Q: What does optB88-vdW give for Hf2Ti2C3N in R3m (at 3 GPa)?
A: The average DOS within approximately ±0.2 eV of the Fermi level is 0.179 states/eV per atom.

Task: estimate the EAM (force field) result for MoCoAl10 intermetallic in No. 148 (remark: doubtful: it relaxed to a cell whose proportions differ from the given one's by over 8%).
Answer: average volume per atom 16.3 Å³/atom

Q: What does PBEsol give for the barium zirconium titanium oxide Ba3ZrTi2O9 in No. 164 (shear strain of +3% between the [0001] and [1-100] directions)?
A: The theoretical VBM–CBM gap is 2.06 eV.

Task: estimate the PBE+D3(BJ) result for ordered W0.5Mo0.5S2 in No. 187 (biaxially strained by +1% in the (0001) plane).
Answer: average volume per atom 17.6 Å³/atom

Task: estimate the MS2 result for a sheet of SnGeS4 (-1% uniaxial strain in its plane, at right angles to a shortest lattice vector).
Answer: conduction band minimum below the vacuum level 5.53 eV

Q: What does PBEsol give for a 2D sheet of WSeTe (isotropic in-plane strain of +1.5%) (remark: doubtful)?
A: The conduction band minimum below the vacuum level is 3.41 eV.

Task: estimate the PBE result for Cr3Pb intermetallic in No. 223 (remark: doubtful: it includes the strain energy of another functional's geometry).
Answer: enthalpy of formation 0.65 eV atom⁻¹

Q: What does WC give for Al2InAsSb2 in No. 8?
A: The CBM effective mass is 0.06 m0.